Calculated properties

Al substituted at the W position in non-crystalline W2N, mean over sites
functional: DFT-r2SCAN
remark: not checked against measurements; a learned potential made the glass; some hops end in hardly any well; sites were chosen for an easy hop of the host's atom
excess activation energy of vacancy-mediated hopping over W's own (hop barrier difference less vacancy binding): -0.84 eV

Be substituted at the W position in non-crystalline W36Si14N50, mean over sites
functional: DFT-r2SCAN
remark: not checked against measurements; a learned potential made the glass; some hops don't start from their lowest state; some hops differ from the host atom's; other atoms move most in some hops; sites were chosen for an easy hop of the host's atom
excess activation energy of vacancy-mediated hopping over W's own (hop barrier difference less vacancy binding): -0.88 eV